When ordered Hg0.25Cd0.75Te (P-43m, No. 215) is calculated with r2SCAN+SOC (remark: The undoped crystal's own electrons and holes change the coefficient by 10 μV/K or more up to 10¹⁸ per cm³ at 600 K and up to 10¹⁹ at 900 K, and the second set's often at heavier doping and lower temperature too. Those values, of which some even have their sign reversed, hang on the gap, and on giving electrons and holes the same relaxation time. r2SCAN usually makes a gap too narrow. HSE06 gives these bands a gap of 0.82 eV), the undoped carriers of each sign (300 K) is 1.9e+14 per cm³, the undoped carriers of each sign (600 K) is 6.7e+16 per cm³ and the undoped carriers of each sign (900 K) is 6.6e+17 per cm³. We ran r2SCAN+SOC on electrons in Cu2HgSiTe2S2 (C2) (remark: The undoped crystal's own electrons and holes change the coefficient by 10 μV/K or more up to 10¹⁸ per cm³ at 600 K and up to 10¹⁹ at 900 K, and the second set's often at heavier doping and lower temperature too. Those values hang on the gap, and on giving electrons and holes the same relaxation time. r2SCAN usually makes a gap too narrow. HSE06 gives these bands a gap of 0.96 eV) and found that its highest power factor over relaxation time (300 K) is 4.8 ×10¹⁰ W/(m K² s), its highest power factor over relaxation time (600 K) is 16 ×10¹⁰ W/(m K² s) and its highest power factor over relaxation time (900 K) is 31 ×10¹⁰ W/(m K² s). We ran HSE06+SOC on holes in LaSiP3 (P2_1/c, No. 14) and found that its Seebeck coefficient at 600 K (doping 1e+18 per cm³) is 702 μV/K, its Seebeck coefficient at 600 K (doping 1e+19 per cm³) is 504 μV/K, its Seebeck coefficient at 600 K (doping 1e+20 per cm³) is 306 μV/K and its Seebeck coefficient at 600 K (doping 1e+21 per cm³) is 110 μV/K. When Ga2S3 (I4_1md, No. 109) is calculated with r2SCAN+rVV10 and r2SCAN, the strongest infrared line is 275 cm-1, the strongest infrared line's intensity is 546 km/mol, the total infrared intensity is 1379 km/mol and the highest polar longitudinal frequency is 414 cm-1. Measurements on Ga2S3 (γ, F-43m) find a zone-centre LO phonon of 10.8 THz (298 K, infrared reflectivity). We ran HSE06+SOC on ordered CuGaTe0.5Se1.5 (C2, No. 5) and found that its undoped Seebeck coefficient (900 K) is -462 μV/K. We ran r2SCAN+SOC on holes in BiCdO2Cl (P21/m) and found that its Seebeck coefficient at 600 K (doping 1e+18 per cm³) is 773 μV/K, its Seebeck coefficient at 600 K (doping 1e+19 per cm³) is 574 μV/K, its Seebeck coefficient at 600 K (doping 1e+20 per cm³) is 378 μV/K and its Seebeck coefficient at 600 K (doping 1e+21 per cm³) is 195 μV/K. When AlBi3O6 (Cmc2_1, No. 36) is calculated with r2SCAN, the bulk modulus is 39 GPa. We ran r2SCAN+U and HSE06 on CoBaTeO6 (C2, No. 5) (remark: signs depend on the cell's orientation) and found that its piezoelectric strain coefficient (d14) is -0.6 pC/N, its piezoelectric strain coefficient (d16) is -3.8 pC/N, its piezoelectric strain coefficient (d21) is -3.4 pC/N, its piezoelectric strain coefficient (d22) is 3.4 pC/N, its piezoelectric strain coefficient (d23) is 0.3 pC/N and its piezoelectric strain coefficient (d25) is 6.2 pC/N. When holes in SnAlAgSe4 (I-4, No. 82) is calculated with r2SCAN+SOC, the Seebeck coefficient at 300 K (doping 1e+18 per cm³) is 466 μV/K, the Seebeck coefficient at 300 K (doping 1e+19 per cm³) is 285 μV/K, the Seebeck coefficient at 300 K (doping 1e+20 per cm³) is 176 μV/K and the Seebeck coefficient at 300 K (doping 1e+21 per cm³) is 126 μV/K. We ran r2SCAN and r2SCAN+rVV10 on ZnMg2Te3 (Cc, No. 9) and found that its highest polar longitudinal frequency is 286 cm-1. We ran r2SCAN on Ni4TiZr2Sb4 (I-42m, No. 121) (temperature: 300 K) and found that its lattice thermal conductivity (a) is 8.3 W/(m K), its lattice thermal conductivity (b) is 8.3 W/(m K) and its lattice thermal conductivity (c) is 7.7 W/(m K). We ran r2SCAN on Mg7SiN6 (Ibam, No. 72) and found that its highest phonon frequency is 921 cm-1, its highest longitudinal phonon frequency at gamma is 921 cm-1, its mean phonon frequency is 414 cm-1, its Debye temperature of the mean phonon frequency is 794 K, its widest phonon gap is 125 cm-1 and its zero point energy is 77.0 meV/atom. When RbAuO (I4/mmm) is calculated with r2SCAN, the highest polar longitudinal frequency is 565 cm-1. We ran r2SCAN on RhSn2 (Cmce) (at 600 K) and found that its cubic forces at classical thermal displacements percent of harmonic is 28, its four phonon percent of heat carrying phonons scattering is 11 and its tunnelling percent of conductivity is 14. We ran r2SCAN on Al2Nb3C (P4_132, No. 213) (temperature: 300 K) and found that its median free path (heat carriers) is 62 nm, its median speed (heat carriers) is 4.0 km/s and its median lifetime (heat carriers) is 17 ps. We ran r2SCAN+SOC on holes in In3AlP4 (P-43m) and found that its highest power factor over relaxation time (300 K) is 18 ×10¹⁰ W/(m K² s), its highest power factor over relaxation time (600 K) is 51 ×10¹⁰ W/(m K² s) and its highest power factor over relaxation time (900 K) is 89 ×10¹⁰ W/(m K² s).